Computed values

| Formula | Symmetry | Method | Result |
|---|---|---|---|
| BeMg2P2 | P2_1/c | HSEsol | volume 16.6 Å³/atom |
| SnHgCs2 | Cmcm | DFT-r2SCAN | density 5.20 g/cm³; energy above competing phases -15 meV/atom; cohesive energy 1.62 eV/atom |
| silver tantalate | Cmcm | DFT-HSE06 | computed least direct gap 3.68 eV |
| CoCrB | Pnma | DFT-PBE | density 7.47 g/cm³; energy above competing phases 23 meV/atom; cohesive energy 5.46 eV/atom; states at Fermi level 0.54 per eV per atom |